First-principles data

Compound  Symmetry  System  Theory  Remark  Result
gas-phase dissociative ionization e⁻ + PdCl2(cod) → PdCl(cod)⁺ + Cl + 2 e⁻  -  cod: 1,5-cyclooctadiene  PBE0-D3(BJ)//ωB97X-D3(BJ)  not checked against measurements  thermochemical onset at 0 K 9.90 eV
GaN(10-10), clean surface  -  band of the antisymmetric C-H stretch of CH3 bonded to Si (the 2nd highest in wavenumber of 3 such; 2 modes per cell) at the reacting site after the step SiMe3(NMe2) → SiMe3* + NMe2*, 1.0 nm² supercell  PBEsol  not checked against measurements; the product may have lower forms  IR intensity per cell with the field normal to the surface 0.0 km/mol
Y-Nb co-doped m-ZrO2 (P21/c), 6.25 cat% Y and 6.25 cat% Nb  -  +2% biaxial strain relative to the polar phase's (001) plane, lowest-energy orientation for this phase, one Zr28Y2Nb2O64 SQS cell  HSE06 on r2SCAN+rVV10 geometries  not checked against measurements  ΔE vs. polar Pca21 film -90.4 meV per formula unit
clean monoclinic HfO2(001) slab  -  surface Hf atom (bonded to 6 O; 0.8 Å below the adsorbate-free surface's top heavy atom) beside intact adsorbed C2H4, surface coverage 0.95 nm⁻²  HSE06 ΔSCF on r2SCAN+rVV10 geometries  its lab check passed, but had no case like this; the surface is metastable, as it has a lower form; its calibration, in a metal, may not carry over; a bond of the surface opens; less sure for a transition metal in a compound  BE(Hf 4f7/2) relative to E_vac of the surface prior to adsorption (single-line experimental calibration) 22.17 eV
amorphous In-Ga mixed oxide with a molar In-to-Ga ratio of 3:1  -  In atom (bonded to 6 O at 2.10 to 2.32 Å), defect-free quenched configuration #8  LAK on r2SCAN geometries  such values missed their lab check, which had only other elements; a learned potential made the glass  nuclear quadrupole interaction constant C_Q(¹¹⁵In) 181 MHz
non-crystalline Si4O5N2  -  reaction Si-N + HCl → Si-Cl + H-N of one molecule with one Si-N bond, cleavage of one typical 1.73 Å bond between the attacked Si (bonded to 2 O, 2 N) and N (bonded to 3 Si, at 123° and 125° to the cleaved bond)  r2SCAN+rVV10  a learned potential made the glass  zero-point correction ΔE_ZPE for the intact molecule adjacent to the bond before reaction (vs. isolated molecule and pristine glass) 0.07 eV
HfSiO4 (hafnium silicate)  No. 141  pair made of antisite Si on the Hf sublattice and a F-for-O substitution (Si_Hf–F_O), charge 0, spin 1/2, about C1 symmetry, nucleus: F with 1 Si at 1.62 Å and 1 Hf at 2.43 Å, part of the defect, 2.78 Å from the atom with the most spin  HSE06  -  integrated spin magnetization in the atom's Voronoi volume 0.040 electrons; l = 0 projected spin population in the atom's PAW sphere 0.002 electrons; PAW-sphere p spin population of the atom 0.007 electrons
the reaction Hhfac* → hfac* + H* on Al/Cu-terminated θ-CuAl2(101)  -  Hhfac: hexafluoroacetylacetone (enol), hfac: hexafluoroacetylacetonate  rev-vdW-DF2  the surface itself rearranges  d(O–H) at the transition state for the bond being cleaved 1.41 Å; ν_imag of the transition state (magnitude, slab frozen) 1192 cm-1; total net Bader charge of the adsorbed species in the TS geometry -2.23 e; zero-point energy correction to the forward activation energy -0.19 eV
non-crystalline GeSe2  -  reaction Se-Se + CH3OH → Se-OCH3 + H-Se of one molecule with one Se-Se bond, at one 2.38 Å bond picked for a low transition state, with the attacked Se bonded to 1 Ge and 1 Se, and the leaving Se to 1 Ge and 1 Se at an angle of 96° to the bond  rev-vdW-DF2 on r2SCAN+rVV10 geometries  the same calculation in r2SCAN+rVV10 missed its lab check on reaction energies; a learned potential made the glass; counted from a lower form of the glass  reaction energy relative to the gas-phase molecule and the pristine glass (negative = exothermic) 0.87 eV
SiH2I2* dissociation into SiH2I* and I* on Si-terminated NbSi2(10-12) with 9.1 preadsorbed Cl atoms per nm²  -  1.53 nm² surface supercell  rev-vdW-DF2  the layer has a lower arrangement that the search missed; the surface itself rearranges; counts from the reactant's rearranged layer; the top may be too high, as its layer is in a higher form than the reactant's; the search may have missed a lower arrangement of the layer; may include a further rebuilding of the surface  d(I–Si) at the transition state for the bond being cleaved 2.88 Å; ν_imag of the transition state (magnitude, slab frozen) 47 cm-1; total net Bader charge of the adsorbed species in the TS geometry -0.02 e; zero-point energy correction to the forward activation energy -0.03 eV
InP(110), clean surface  -  band of the rock of CH3 bonded to Si (the 2nd highest in wavenumber of 4 such; 2 modes per cell) at the reacting site after the step SiMe3(NMe2) → SiMe3* + NMe2*, 1.5 nm² supercell  PBEsol  the product may have lower forms  harmonic vibrational frequency (intensity-weighted average) 810 cm-1
hydroxylated (0001) surface of hexagonal La2O3 with 10.0 OH groups per nm²  -  C atom (in C7H11NZr; bonded to 3 H and N; one of 2 alike) of the adsorbed product of the step O-H* + O-Zr(C5H5)(NMe2)2* → (O)2Zr(C5H5)(NMe2)* + HNMe2 (earlier: ZrCp(NMe2)3 binds at O-H and loses NMe2 as HNMe2), surface coverage 0.83 nm⁻²  r2SCAN+rVV10  one of several forms of this termination; the surface is metastable, as it has a lower form; the product may have lower forms  C-H bond length (min) 1.09 Å; largest bonded C–H distance 1.11 Å; C–N bond length 1.45 Å; vertical offset Δz from the highest non-H atom of the pre-adsorption surface 2.1 Å
bare β-Ga2O3(010)  -  ordered monolayer of the thiol C12H26S (R-SH → RS* + H*, R = dodecyl, H* on a surface anion), 2.91 molecules per nm², 2 per cell  rev-vdW-DF2  this kind of calculation missed its lab check; such tilts were far too large  mean θ_tilt (tail axis to surface normal) 58.5 deg
a-In–Ga–Zn–O with cation ratio In:Ga:Zn = 4:1:1  -  In atom (bonded to 6 O; 3.59 Å from the defect) at an O vacancy holding one H (charge -1; as H on metal; the missing O was bonded to 3 In and 1 Zn; nearest metals In at 1.9 Å, Zn at 2.2 Å, In at 2.3 Å, In at 2.5 Å and Ga at 3.2 Å)  LAK on r2SCAN geometries  such values missed their lab check, which had only other elements; a learned potential made the glass; it may ionize in a larger cell; metals trap two of the electrons, and in HSE06 such forms are almost never as stable as charge +1  nuclear quadrupole interaction constant C_Q(¹¹⁵In) 193 MHz
amorphous Ga-Zn mixed oxide with a molar Ga-to-Zn ratio of 1:1  -  O atom (bonded to 2 Ga and 1 Zn; 3.68 Å from the defect) at interstitial H (charge +1; as a hydroxyl; nearest metals Ga at 2.4 Å, Ga at 2.4 Å, Zn at 2.5 Å, Zn at 2.6 Å and Zn at 2.9 Å)  r2SCAN  such values missed their lab check; a learned potential made the glass  NQCC C_Q for ¹⁷O 5.57 MHz; η (EFG) 0.56
Zn2SnO4 (P4122) with In on 6.25% of the Zn sites (1.5×10²¹ cm⁻³)  -  periodic array of neutral dopants, site beside 6 O, at the undoped r2SCAN lattice, site symmetry 2, no spin-orbit coupling  r2SCAN  not checked against measurements; another form is close in energy, and other methods may prefer it  Fermi level position above the conduction band edge of the undoped host in the rigid-band approximation (RBA) at the same electron count 1.380 eV; Fermi-level DOS of the undoped crystal in the rigid-band approximation (RBA) at the same electron density n 2.2e+21 per eV per cm³
θ-alumina  No. 12  pair made of a F-for-O substitution and a F-for-O substitution (F_O–F_O), charge -1, spin 1/2, on the O site with 3 Al at a mean 1.83 Å and the O site with 3 Al at a mean 1.79 Å, about C1 symmetry, nucleus: Al with 2 O at 1.83 to 1.87 Å, 1 F at 1.98 Å and 1 Al at 2.46 Å, with the most spin  HSE06  the sign means little, as η is near 1  aluminum-27 nuclear quadrupole coupling eQV_zz/h 19.0 MHz; quadrupole asymmetry parameter 0.92
normal spinel magnesium aluminate  -  Ru-for-Mg substitution (Ru_Mg)  HSE06  -  emission FWHM at 300 K for electron capture in charge state +1 0.75 eV
2×1 reconstructed (100) face of silicon with one OH and one hydrogen per dimer in a same-side arrangement along the row, after 3.4 OH groups per square nanometer are swapped for fluorine  -  recoil ejection of SiF from the surface, COM kick to SiF along the outward normal, E_recoil = 8.666 eV, 3 Si-Si bonds to slab, group's Si at depth 1.51 Å from topmost atom, A_cell = 1.18 nm², T = 0 K, one run  r2SCAN molecular dynamics  -  mag. moment on the SiF (atomic spheres, 100.3 fs) 0.00 Bohr magnetons; mag. moment on the SiF (atomic spheres, 125.8 fs) 0.21 Bohr magnetons; mag. moment on the SiF (atomic spheres, 155.8 fs) 0.27 Bohr magnetons
reaction HfH(cyclo[CCHCHCHCH])(NH)Cl* → HfH(cyclo[CCHCHCHCH])(NH)* + Cl* on Hf/N-terminated HfN(100)  -  -  r2SCAN+rVV10//rev-vdW-DF2  this method puts whole depositions too far uphill  ΔE of reaction with adsorbates at infinite separation -0.07 eV
copper substituted for aluminum at the coincidence interface of RhAl(110) and oxygen-terminated alpha-quartz SiO2(0001)  -  energetically preferred site, 1.25 nm² of interface per solute atom, 10:6 surface cells matched at 0°, mismatch strain of 0.9% and -1.1% taken up by SiO2  r2SCAN  an idealized interface, with no sites tried inside the SiO2; the partner has distorted  d_min(Cu-Rh) at the Cu solute 2.49 Å; d_min(Cu-Al) at the Cu solute 2.87 Å; net Bader charge of the Cu solute 0.15 e; Hirshfeld magnetic moment of the Cu solute 0.00 Bohr magnetons; V_Vor(Cu solute) 13.1 Å³
H penetration into Ru(10-10)  -  weakest-bound of 7 H adatoms per supercell (10.1 atoms/nm²), from its preferred subsurface site in the top 2.15 Å to its preferred site 2.15 to 4.3 Å below the surface, others still adsorbed  r2SCAN+rVV10 on rescaled rev-vdW-DF2 geometries  not checked against measurements; the saddle leads to a state with another adatom moved  overall energy barrier without zero-point correction 0.67 eV
gold (111) surface, bare before adsorption, with 20.6 × 10¹⁴ F atoms/cm² adsorbed  -  reaction F(g) → F(surface), surface unit cell of 0.87 nm²  r2SCAN+rVV10  this method missed its lab check; a rebuilt layer, which a real surface needn't reach  mean differential reaction energy over the range from zero to this coverage -2.57 eV
elementary step Al(CH3)3* + RuCl2(CO)3* → Al(CH3)3Cl* + RuCl(CO)3* on Al/Ru-terminated RuAl(110)  -  -  RPBE//rev-vdW-DF2  only an estimate, as no saddle converged  reaction barrier referenced to the separately adsorbed reactants 3.48 eV
wurtzite ZnO  P63mc  Ga on Zn's site next to a vacancy of O, net spin 0 μB at charge +3 and 1 μB at charge +2, in a metastable form at charge +2  HISS + one-dimensional multiphonon theory with HSE06 coupling  one charge is never the lowest (negative U); the pair isn't bound at some charges; from an extrapolated curve; near or past the s-wave limit, so it only shows fast capture; such values missed their lab check badly, and real capture can be far faster  direct multiphonon electron capture cross-section at 300 K, charge state +3 2.2e-11 cm²
W (tungsten)  No. 223  Fe in solid solution  RPBE on r2SCAN geometries  the same calculation in r2SCAN missed its lab check  equilibrium interstitial diffusion activation energy Q, measured from its lowest-energy site 4.91 eV
surface reaction SiH2I2* → SiH2I* + I* on the (110) face of CsCl-type RuSi with mixed Ru–Si termination and 6.2 preadsorbed CO per nm²  -  0.97 nm² surface supercell  harmonic transition-state theory on r2SCAN+rVV10//rev-vdW-DF2  the same calculation in rev-vdW-DF2 missed its lab check on clean surfaces' barriers; the saddle has no imaginary mode on a rigid slab  common logarithm of the rate constant of the back reaction in s⁻¹ per site, at 300 °C and unit coverages -8.4; log10 of the reactive sticking probability at 300 °C, assuming no blocking by the layer -4.7
SiH3CH3 adsorbed on Si-terminated CoSi2(111) with 4.0 Cp groups per nm² adsorbed beforehand  -  1.49 nm² surface supercell  rev-vdW-DF2  the layer has a lower arrangement that the search missed  r(C–H) within the adsorbate 1.10 Å; r(C–Si) within the adsorbate 1.88 Å; maximum Si–H bond distance in the adsorbate 1.50 Å
clean monoclinic ZrO2(-111) slab  -  surface O atom (bonded to 2 Zr, and to Al of the adsorbate; level with the adsorbate-free surface's top heavy atom) beside intact adsorbed AlCl3, surface coverage 0.75 nm⁻²  HSE06 ΔSCF on r2SCAN+rVV10 geometries  its lab check passed, but had no case like this; at best metastable, as a reacted form is lower  BE(O 1s) relative to E_vac of the surface prior to adsorption (single-line experimental calibration) 535.31 eV; O 1s CLS relative to the substrate component 0.13 eV
amorphous In-Zn mixed oxide with a molar In-to-Zn ratio of 1:2  -  O atom (bonded to 2 In and 2 Zn; 2.91 Å from the defect) at an O vacancy holding one H (charge +1; as H on metal; the missing O was bonded to 1 In and 3 Zn; nearest metals Zn at 1.9 Å, Zn at 2.0 Å, In at 2.3 Å, Zn at 2.6 Å and Zn at 3.4 Å)  r2SCAN  such values missed their lab check; a learned potential made the glass  NQCC C_Q for ¹⁷O 2.35 MHz; η (EFG) 0.39
surface reaction NiN(ads) → Ni(ads) + N(ads) on Al-terminated NiAl(100)  -  -  RPBE//rev-vdW-DF2  this method puts whole depositions too far uphill  ΔE of reaction with adsorbates at infinite separation -0.91 eV
Mo (molybdenum)  No. 229  substitutional Cu-Cu pair on Mo sites, supercell with 108 lattice sites  r2SCAN  not checked against measurements; only an order of magnitude, with no vibrational entropy  equilibrium log₁₀[c_pair/(c1 c2)] in dilute solution at 100 °C (c1 and c2 for unpaired atoms, all concentrations per host atom) 3.8; equilibrium log₁₀[c_pair/(c1 c2)] in dilute solution at 400 °C (c1 and c2 for unpaired atoms, all concentrations per host atom) 2.4